Computed values

With HSE06, we obtain for the (101) surface of MgRu2O6 [P42/mnm] (ending in O over RuO, from the bulk band edges) an E_vac − E_CBM of 6.13 eV. With r2SCAN+U, we obtain for the (110) surface of MgFe2O4 [Imma] (ending in half a plane of Fe over MgFeO4, from the bulk band edges) an E_vac − E_CBM of 3.77 eV. Calculations on the (010) surface plane of orthorhombic AgHg₂BS₄ [Pmn2₁, #31] (top layer S, then Ag, from the bulk band edges) with HSE06 yield an E_vac − E_CBM of 5.04 eV. Calculations on the (112) surface plane of orthorhombic LiNO₃·3H₂O [Cmcm, #63] (top layer O (out of NO₃H), then H, NO₂H (out of NO₃H) and H, from the bulk band edges) with r2SCAN+rVV10 yield an E_vac − E_CBM of 3.17 eV. With r2SCAN+rVV10, we obtain for the (100) surface plane of orthorhombic SnBrCl [Pnma, #62] (top layer Cl, then Sn, from the bulk band edges) an E_vac − E_CBM of 3.28 eV. Calculations on the (100) surface plane of monoclinic Ba₃Zn₆Si₄TeO₂₀ [C2/m, #12] (top layer 2 O, then O, from the bulk band edges) with r2SCAN yield an E_vac − E_CBM of 3.87 eV. With r2SCAN, we obtain for the (101̄2) surface plane of trigonal LaInTeO₆ [P3̄1c, #163] (top layer O, then 2 O, from the bulk band edges) an E_vac − E_CBM of 3.64 eV. With HSE06, we obtain for the (001) surface plane of orthorhombic SrCa₃Sn₂ [Pmc2₁, #26] (top layer Ca, then Ca and Sn, from the bulk band edges) an E_vac − E_CBM of 2.12 eV. Calculations on the (111) surface plane of monoclinic Ag₂CdSiTeS₃ [Cm, #8] (top layer Ag, then S, from the bulk band edges) with r2SCAN yield an E_vac − E_CBM of 4.43 eV. With r2SCAN+U, we obtain for the (001) surface plane of monoclinic Ca₂ScWO₆ [P2₁/c, #14] (top layer 2 O, then ScW, from the bulk band edges) an E_vac − E_CBM of 2.81 eV. With HSE06, we obtain for the (101̄) surface plane of monoclinic Cs₂NaCo(CN)₆ [P2₁/c, #14] (top layer N, then N, C and C, from the bulk band edges) an E_vac − E_CBM of 1.71 eV. Calculations on the (112̄0) surface plane of rhombohedral LiSr₃RuO₆ [R3̄c, #167] (top layer 2 Sr, then 2 O, from the bulk band edges) with r2SCAN yield an E_vac − E_CBM of 1.60 eV. Calculations on the (101̄0) surface plane of hexagonal Ba₄Nb₂O₉ [P6₃/m, #176] (top layer 2 Ba (out of Ba₂Nb₂), then 2 O, O, O, 2 Nb (out of Ba₂Nb₂) and 2 O, from the bulk band edges) with r2SCAN yield an E_vac − E_CBM of -0.07 eV. Calculations on the (100) surface plane of orthorhombic Na₂CuAs [Cmcm, #63] (top layer Na, then CuAs, from the bulk band edges) with r2SCAN yield an E_vac − E_CBM of 1.53 eV. Calculations on the (11-20) surface of Ba4IrO6 [R-3c] (ending in 2 Ba over 2 O, from the bulk band edges) with r2SCAN yield an E_vac − E_CBM of 1.65 eV. With r2SCAN, we obtain for the (100) surface plane of orthorhombic LiGe₂N₃ [Cmc2₁, #36] (top layer N, then Ge, from the bulk band edges) an E_vac − E_CBM of 3.60 eV.